Simulation summary

CdHgTe$_{2}$ (P1)
functional: HSE06@PBE
computed VBM–CBM gap: 0.7 eV

Mg$_{2}$PI (R3m)
functional: PBEsol+D3(BJ)
remark: doubtful
hole conductivity effective mass (directional harmonic mean): 0.434 mₑ

Zr$_{3}$MoN$_{4}$ (Cmmm), under uniaxial strain of +1.5% in the [010] direction
functional: DFT-r2SCAN
N(E) within ~0.2 eV of E$_{F}$: 0.275 states/eV per atom

Ca3CTe (Pm-3m)
functional: DFT-PBEsol
enthalpy of formation: -0.6 eV atom⁻¹

CuScCl$_{4}$ (P2/m)
functional: PBE+D3(BJ)
remark: doubtful
hole conductivity effective mass (directional harmonic mean): 2.183 mₑ

Na$_{4}$Rh$_{2}$HgSi (R3m)
functional: DFT (LDA)
enthalpy of formation: 0.0 eV atom⁻¹

TaNbVN$_{3}$ (P-6m2), P-6m2 configuration, 14% heteroatomic pairs
functional: RPBE
remark: doubtful: it includes the strain energy of another functional's geometry
enthalpy of formation: -1.1 eV atom⁻¹

hcp magnesium metal (P6$_{3}$/mmc)
functional: LDA (VWN)
basal-plane ρλ: 9.519 10⁻¹⁶ Ω m²
ρλ along the c-axis: 8.513 10⁻¹⁶ Ω m²